- CsMgFeTe3 in Cmcm: hybrid DFT (HSE06) calculated direct gap Eg^dir 1.65 eV, calculated density 4.65 g/cm^3